DFT results

Q: What does r2SCAN meta-GGA give for the (106) surface of AgZnGaTe3 in I-42d?
A: The γ_surf is 0.33 J m-2.

Q: What does r2SCAN meta-GGA give for the Al3Cu2 (11-20) surface in P-3m1?
A: The γ_surf is 1.08 J m-2.

Q: What does r²SCAN+rVV10 give for the (110) surface of CsSrH3 in Pm-3m?
A: The γ_surf is 0.50 J m-2.

Q: What does r²SCAN+rVV10 give for the Zr3Y2Si4 (211) surface in P4_12_12?
A: The γ_surf is 1.99 J m-2.

Task: estimate the r2SCAN meta-GGA result for the Ta7Rh8Sr16AsO48 (100) surface in I4/m.
Answer: γ_surf 1.51 J m-2

Task: estimate the r²SCAN+rVV10 result for the HgBaGeTe4 (120) surface in Ama2 (remark: perhaps lowered by a distortion).
Answer: γ_surf 0.45 J m-2

Q: What does r2SCAN meta-GGA give for the Al7BN8 (021) surface in Cm?
A: The γ_surf is 2.15 J m-2.

Q: What does r2SCAN meta-GGA give for the Sn7Ga16AgO32 (100) surface in Cm (remark: may be polar)?
A: The γ_surf is 0.92 J m-2.

Task: estimate the r2SCAN meta-GGA result for the PbPd5Si (001) surface in P4/mmm.
Answer: γ_surf 1.22 J m-2

Q: What does RPBE give for the Sn2Pd3Sb (100) surface in Cmcm?
A: The γ_surf is 0.69 J m-2.

Q: What does r2SCAN meta-GGA give for the GaW31 (111) surface in Fm-3m?
A: The γ_surf is 3.61 J m-2.

Q: What does r2SCAN meta-GGA give for the AgY2S (111) surface in Cmcm?
A: The γ_surf is 0.86 J m-2.

Task: estimate the r²SCAN+rVV10 result for the SnCdP2 chalcopyrite (116) surface.
Answer: γ_surf 0.87 J m-2

Task: estimate the r2SCAN meta-GGA result for the (112) surface of Fe5Ni7 in P4/mmm.
Answer: γ_surf 2.48 J m-2

Task: estimate the r2SCAN meta-GGA result for the BiPdLi (311) surface in F-43m.
Answer: γ_surf 0.78 J m-2

Q: What does r²SCAN+U+rVV10 give for the (01-12) surface of Li3CuF6 in R-3?
A: The γ_surf is 0.58 J m-2.

Q: What does r²SCAN+rVV10 give for the BiSnNa2 (010) surface in Pbcm?
A: The γ_surf is 0.43 J m-2.

Task: estimate the r2SCAN meta-GGA result for the (001) surface of TaRuPd2 in P4/mmm.
Answer: γ_surf 2.34 J m-2

Q: What does r2SCAN meta-GGA give for the (001) surface of Sr4LaO(BO3)3 in Cm?
A: The γ_surf is 0.91 J m-2.

Q: What does r2SCAN meta-GGA give for the PbIn2ZnP4 (114) surface in I-42m (remark: may be polar)?
A: The γ_surf is 0.73 J m-2.

Q: What does r2SCAN meta-GGA give for the (100) surface of Ba4Ag4Si2Te9 in Pbam?
A: The γ_surf is 0.34 J m-2.

Q: What does r2SCAN meta-GGA give for the Ni3Mo2Si Laves phase (10-11) surface?
A: The γ_surf is 2.92 J m-2.

Task: estimate the r²SCAN+rVV10 result for the LaSbO4 (11-1) surface in P2_1/c.
Answer: γ_surf 0.78 J m-2

Task: estimate the r2SCAN meta-GGA result for the (110) surface of KAgP2O6 in P21/c.
Answer: γ_surf 0.32 J m-2

Task: estimate the r2SCAN meta-GGA result for the (10-10) surface of SrRh6As4 in P-6m2.
Answer: γ_surf 1.31 J m-2

Task: estimate the r2SCAN meta-GGA result for the ZnIrTi (20-21) surface in P6_3/mmc.
Answer: γ_surf 1.86 J m-2

Task: estimate the r2SCAN meta-GGA result for the Ru2LaSi2N (105) surface in I4/mmm.
Answer: γ_surf 1.74 J m-2

Q: What does r²SCAN+rVV10 give for the HgAg2SiSe3S (110) surface in Pmn2_1?
A: The γ_surf is 0.33 J m-2.

Task: estimate the r2SCAN meta-GGA result for the Ir3ZrMg2 (10-13) surface in P-3m1.
Answer: γ_surf 2.21 J m-2

Task: estimate the r2SCAN meta-GGA result for the Ga3IrSr (100) surface in I4mm.
Answer: γ_surf 0.99 J m-2

Q: What does r2SCAN meta-GGA give for the (33-1) surface of Cd11Pd(CN2)12 in C2/m?
A: The γ_surf is 0.37 J m-2.

Q: What does r2SCAN meta-GGA give for the SnCr12Ba17S36 (110) surface in P1 (remark: perhaps lowered by a distortion)?
A: The γ_surf is 0.65 J m-2.